Calculated properties

Compound & Case & Theory & Remark & O 1s binding energy shift without final-state effects, relative to the O average in the defect-free film [eV] & Initial-state O 1s core-level shift (CLS) from the same atom's binding energy in the pristine structure [eV] \\
\hline
InGaZnO$_{4}$ in a low-density amorphous state at 5.24 g/cm³ & O atom (bonded to 2 Ga and 1 Zn; 3.33 Å from the defect) at an O vacancy holding one H (charge +1; as H on metal; the missing O was bonded to 1 In, 1 Ga and 1 Zn; nearest metals In at 2.1 Å, Zn at 2.4 Å, Ga at 3.3 Å, In at 3.5 Å and Zn at 3.7 Å) & r²SCAN & not checked against measurements; a learned potential made the glass; includes a lasting rearrangement of the glass; without the cell's charged background, about 0.2 eV higher per unit of positive charge; with the core hole its sign may differ & 0.47 & 0.06 \\